Computed values

Sc2In2AlN5 (space group R-3m), Hf substituting for Sc, 1 in 8 | DFT-HSE06 (remark: doubtful: it includes the strain energy of another functional's geometry) | substitutional energy: 1.27 eV
MgCdSi2P4 (space group I-4), Bi substituting for Cd, 1 in 4 | DFT-HSE06 (remark: doubtful: it includes the strain energy of another functional's geometry) | substitutional energy: 2.66 eV
LiInSe2 (space group I41/amd), Cl substituting for Se, 1 in 16 | DFT-HSE06 (remark: doubtful: it includes the strain energy of another functional's geometry) | substitutional energy: -0.72 eV
brownmillerite-type Ca2Al2O5, Y-for-Ca substitution (YCa), 1/8 substitution | DFT-r2SCAN | substitutional energy: 0.77 eV
Ca3Sb2S4Te2 (space group R-3m), As substituting for S (next to 3 Ca and 3 Sb), 1 in 16 | r²SCAN+D3(BJ) | substitutional energy: 2.04 eV
Zn4S3Te (space group Amm2), Se substituting for Te, 1 in 4 | vdW-DF2 (remark: doubtful: it includes the strain energy of another functional's geometry) | substitutional energy: -0.87 eV
Rb2CdGe (space group #63), Si-for-Ge substitution (SiGe), 1/8 substitution | PET-OMAD-S (machine-learned potential) | substitutional energy: 0.46 eV
Na3TaS4 (space group #121), vanadium-for-Ta substitution, 1/5 substitution | DFT-HSE06 | substitutional energy: 1.05 eV
Cu2HgSiS3Te (space group #8), Sb-for-Si substitution (SbSi), 1/4 substitution | DFT (LDA) (remark: doubtful: it includes the strain energy of another functional's geometry) | substitutional energy: 1.76 eV
SrN6 (space group Fddd), S substituting for N (3-fold site), 1 in 36 | DFT-PBEsol | substitutional energy: 1.34 eV
L12-ordered Fe3Pt, Ga-for-Fe substitution (GaFe), 1/24 substitution | DFT-HSE06 (remark: doubtful: the cells may differ in a second way, such as a distortion that only some of them made, so their differences needn't come from the stated change) | substitutional energy: -2.16 eV
MgNi2Cu3 (space group #12), Zn-for-Cu substitution (ZnCu), 1/18 substitution | DFT-PBEsol | substitutional energy: -0.21 eV